CaGeF<sub>6</sub> (R-3) was studied in HSE06+BSE, where its binding energy of the lowest Q = 0 exciton equals 3.083 eV, its optical gap (lowest bright exciton) equals 6.506 eV and its BSE refractive index at 589 nm equals 1.484.
Within HSE06+BSE, CaO2 (Pna21) is found to have a binding energy of the lowest Q = 0 exciton of 2.583 eV, an optical gap (lowest bright exciton) of 5.140 eV and a BSE refractive index at 589 nm of 1.865. Experimentally, CaO2 (tetragonal, I4/mmm) has a refractive index of 1.895 (at 589 nm).